Calculated properties

When tetragonal ScTiCu4In2 (space group P4/mmm) is calculated with HSE06, the density of states within about 0.4 eV of the Fermi level is 0.255 states/eV per atom. We ran LDA on monoclinic Sc2Rh3Sn2 (space group Cm) and found that its density of states within about 0.4 eV of the Fermi level is 0.447 states/eV per atom.